First-principles data

PBEsol gives Mg_2 cluster on β-Si₃N₄(101̄0) with 4.5 NH₂ and 4.5 NH groups per nm² (without surface reaction) (remark: the same calculation in r2SCAN+rVV10 missed its lab check) a heaped or upright form energy, taken relative to the flat-lying form of -0.14 eV.
HSE06+D3(BJ)//r2SCAN+rVV10 gives a supported Co4 cluster on the bare (101̄0) facet of ZnO in the wurtzite (B4) structure (without surface reaction) (remark: the same calculation in r2SCAN+rVV10 missed its lab check; rests on an intact structure that is metastable against reacting with the surface; the flat form isn't level) a heaped or upright form energy, taken relative to the flat-lying form of 0.48 eV.
HSE06+D3(BJ)//r2SCAN+rVV10 predicts that the Cu_n cluster (n = 2) on Si(100)-(2×1) precovered with one NH₂ + H pair per dimer, all NH₂ on a single side of the dimer row (without surface reaction) (remark: the same calculation in r2SCAN+rVV10 missed its lab check; may include a change of the surface itself; an atom lies within the surface; rests on an intact structure that is metastable against reacting with the surface; the program warned about an electronic state; the heaped form may be barely stable, or a saddle) has a heaped or upright form energy, taken relative to the flat-lying form of 0.82 eV.
HSE06+D3(BJ)//r2SCAN+rVV10 predicts that a supported Ag4 cluster on low-cristobalite SiO₂(101) covered with OSiMe3 at 2.4 groups/nm² and OH at 2.4 groups/nm² (without surface reaction) (remark: the same calculation in r2SCAN+rVV10 missed its lab check; may include a change of the surface itself; an atom lies within the surface; the flat form isn't level) has a heaped or upright form energy, taken relative to the flat-lying form of -0.04 eV.
PBEsol predicts that a supported Pd_4 cluster on bare TiC(100) (without surface reaction) (remark: the same calculation in r2SCAN+rVV10 missed its lab check) has a heaped or upright form energy, taken relative to the flat-lying form of 1.13 eV.
r2SCAN+rVV10 predicts that Al_6 on hydroxylated monoclinic HfO₂(1̄11), terminal OH density 2.3 nm⁻², bridging OH density 2.3 nm⁻² (without surface reaction) (remark: this method missed its lab check; rests on an intact structure that is metastable against reacting with the surface; the flat form isn't level) has a heaped or upright form energy, taken relative to the flat-lying form of -0.65 eV.
PBEsol gives a supported Rh_2 cluster on bare IrO₂(110) (without surface reaction) (remark: the same calculation in r2SCAN+rVV10 missed its lab check; may include a change of the surface itself; the thin slab distorts) a heaped or upright form energy, taken relative to the flat-lying form of 3.61 eV.
rev-vdW-DF2 gives a supported Re_3 cluster on bare AlN(101̄0) (without surface reaction) (remark: the same calculation in r2SCAN+rVV10 missed its lab check) a heaped or upright form energy, taken relative to the flat-lying form of 0.52 eV.